- ScNi4Pt in Cmmm: MACE-MPA-0 (machine-learned potential) (remark: doubtful: the cell and its end members may not have kept one structure) E_mix (ref. ScNi₅ and ScPt₅, both P6/mmm) -55.28 meV per atom